Computed values

We ran r2SCAN+rVV10 on Ta6 adsorbed on single-layer 1T-HfS₂ (lowest flat-lying form) and found that its smallest Ta-Ta separation within the cluster is 2.59 Å, its minimum distance to surface S atoms is 2.32 Å, its qB(cluster) is 4.05 e, its cluster-projected net spin moment, Hirshfeld scheme is 0.0 Bohr magnetons and its adhesion energy of the cluster to the support, without cluster relaxation energy (positive = attractive) is 14.40 eV.

When the reaction Al(EtCp)* → Al* + (EtCp)* on Al/Ir-terminated IrAl(110) is calculated with harmonic transition-state theory on rev-vdW-DF2 (remark: this method missed its lab check on barriers; the saddle has no imaginary mode on a rigid slab), the log₁₀ of the forward rate constant kf (s⁻¹) at 200 °C is 0.2, the log₁₀ of the forward rate constant kf (s⁻¹) at 300 °C is 2.3, the log₁₀ of the forward rate constant kf (s⁻¹) at 400 °C is 3.8, the common logarithm of the rate constant of the back reaction in s⁻¹ per site, at 300 °C and unit coverages is 6.8 and the log10 of the probability of reaction per surface impingement from the gas at 300 °C is 0.0.

When titanium replacing tungsten in tungstenite (WS₂) (space group No. 194) (with the pure elements as reservoirs) is calculated with r2SCAN+rVV10 with HSE06 band edges (remark: not checked against measurements), the ΔHf (EF = E_VBM + Eg/2) is -1.31 eV and the defect charge state q (EF at midgap) is -1 e.

We ran transition-state theory on r2SCAN+rVV10 on the reaction aniline → NHPh* + H* (by N-H scission) on amorphous Al₂O₃ surface with 7.2 F atoms per nm² (1.11 nm² cell, gas at 10 Pa) (remark: this method missed its lab check on sticking probabilities; includes a rearrangement of the surface; one patch of a glass that a learned potential made; the slab has a lower form; with estimated vibrations) and found that its log10 of the prefactor of the reaction from the adsorbed state in s⁻¹ at 250 °C is 13.0 and its log10 of the rate constant from the adsorbed state in s⁻¹ at 250 °C is -4.7.

When the gas-phase reaction HfCl4 + Si(OSiH3)3 → HfCl3 + SiCl(OSiH3)3 (second reactant: a molecular model of an E′ centre, which is a threefold Si with an unpaired electron; surface modeled: silica) is calculated with ωB97X-D3(BJ), the q_Hf (Hirshfeld, product 1) is 0.57 e, the newly formed Si–Cl bond distance in product 2 is 2.06 Å, the Mayer bond order (MBO) of the newly formed Si–Cl bond in the second product is 1.12 and the Si Hirshfeld charge (reaction site, product 2) is 0.57 e.

When Al₃V (space group No. 139) (stoichiometric crystal, D022 structure) is calculated with PBEsol + transition-state theory with r2SCAN vibrations (remark: the same calculation in r2SCAN missed its lab check on diffusion in compounds; a lower path may exist), the Ea(Al, ⊥ c, 300 °C) for net transport, non-tracer is 2.49 eV, the log10[D_Al (cm² s⁻¹)] for net mass transport, not tracer diffusion, at 100 °C, ⊥ c is -34.8, the log10[D_Al (cm² s⁻¹)] for net mass transport, not tracer diffusion, at 300 °C, ⊥ c is -23.1 and the log10[D_Al (cm² s⁻¹)] for net mass transport, not tracer diffusion, at 400 °C, ⊥ c is -19.9.

When H interstitial near the Si(001) interface with HfO₂ (0.9 Å into the Si from interface 1, the upper (001) face of Si against HfO2, bonded to 1 O at charge +1, bonded to 1 Si at charge -1) is calculated with HSE06 hybrid DFT (remark: one site in one model; one charge is only metastable; its depth differs with its charge; this method missed its lab check), the ε(+1/0) − E_VBM, Si is 1.62 eV, the distance of the (+1/0) trap level below EC of Si is -0.49 eV, the defect level (+1/0) above EV of a-HfO₂ is 3.80 eV and the conduction band minimum of amorphous HfO₂ minus the (+1/0) charge transition level is 1.75 eV.

We ran r2SCAN+rVV10//rev-vdW-DF2 on H–N bond cleavage (NH* → H* + N*) on the Si termination of hexagonal MoSi₂(10-11) (remark: not checked against measurements) and found that its ΔE_rxn (species adsorbed separately) is 0.58 eV.